We ran r2SCAN+rVV10 with HSE06 band edges on P-3m1 La2O2S(0001) on F-43m InP(111)B and found that its valence band discontinuity ΔEv (positive if higher in La₂O₂S) is -1.59 eV and its conduction band discontinuity ΔEc (positive if higher in La₂O₂S) is 1.11 eV.